Calculated properties

Compound & Space group & Functional & Remark & Formation energy per atom [eV atom⁻¹] \\
\hline
tetragonal GeSi₅Sn₂ & P4̄2m, no. 111 & TM & - & 0.12 \\
hexagonal Ti₃Zr & P6̄m2, no. 187 & LDA & - & 0.05 \\
BaSrCu4 & P6/mmm & rMS-RPBEl & doubtful: it includes the strain energy of another functional's geometry & 0.02 \\
hexagonal PdScSn & P6₃mc, no. 186 & r²SCAN & - & -0.87 \\
tetragonal GaIr₂Zr & I4/mmm, no. 139 & r²SCAN & - & -0.83 \\
orthorhombic MoSi₈TiW₂ & Cmmm, no. 65 & r²SCAN & - & -0.37 \\
TaW2MoSi8 & Pmmm & r²SCAN & - & -0.36 \\
trigonal HfVW & P3m1, no. 156 & RPA@r²SCAN & - & 0.12 \\